Simulation summary

1. (31-40) 180° domain wall in wurtzite AgI, IDB* with kinks 3.5 u.c. apart, migration step = shift of the existing kinks: r2SCAN+rVV10 (remark: this method missed its lab check) excess length normal to the domain wall -23 pm
2. the 180° domain wall on (31-40) in wurtzite AlP, an IDB* with a kink every 3½ cells, whose step moves those kinks, at -3% biaxial strain across the polar axis: r2SCAN+rVV10 (remark: this method missed its lab check) excess length normal to the domain wall 6 pm
3. (10-10) 180° domain wall in wurtzite ZnO, (10-10) inversion domain boundary, IDB* structure, ε_xx = ε_yy = -3% with z ∥ c: r2SCAN+rVV10 (remark: this method missed its lab check) excess length normal to the domain wall 8 pm
4. the 180° domain wall on (31-40) in wurtzite BeO, an IDB* with a kink every 3½ cells, whose step moves those kinks, at +4% biaxial strain across the polar axis: r2SCAN+rVV10 (remark: this method missed its lab check) excess length normal to the domain wall 3 pm
5. (31-40) 180° domain wall in wurtzite GaP, IDB* with kinks 3.5 u.c. apart, migration step = shift of the existing kinks: r2SCAN+rVV10 (remark: this method missed its lab check) excess length normal to the domain wall 8 pm
6. the 180° domain wall on (31-40) in wurtzite AlN, an IDB* with a kink every 3½ cells, whose step moves those kinks, at -1% biaxial strain across the polar axis: r2SCAN+rVV10 (remark: this method missed its lab check) excess length normal to the domain wall 3 pm
7. (21-30) 180° domain wall in wurtzite ZnS, kinked IDB*, kink spacing 2½ cells, migrating by kink motion, -4% biaxial strain perpendicular to the polar axis: r2SCAN+rVV10 (remark: this method missed its lab check) excess length normal to the domain wall 9 pm